| Formula | Symmetry | System | Theory | Remark | Effective activation energy for diffusion via Rh vacancies along the b axis at 300 °C (formation + migration) [eV] | Q_eff ∥ b (300 °C, Si antisite-vacancy pair, formation + migration) [eV] | Effective activation energy for diffusion via Rh interstitials along the b axis at 300 °C (formation + migration) [eV] | Effective activation energy for diffusion via Si interstitials along the b axis at 300 °C (formation + migration) [eV] |
|---|---|---|---|---|---|---|---|---|
| orthorhombic Rh2Si | Pnma, #62 | 0.2 at.% excess Rh | r2SCAN + dilute-defect thermodynamics | this method missed its lab check on diffusion in compounds | 2.81 | 6.79 | 3.99 | 5.30 |